Calculations on the (C_O + F_O) complex in bixbyite In₂O₃ [Ia-3, no. 206] (charge 0, spin 1/2, about C1 symmetry, nucleus: In with 5 O at 2.15 to 2.33 Å and 1 C at 2.21 Å, 2.21 Å from the atom with the most spin) with PBEsol on HSE06 geometries (remark: this charge is never the stable one) yield a CQ(¹¹⁵In) of -144 MHz and a site spin magnetisation (Voronoi-cell integration) of 0.015 electrons.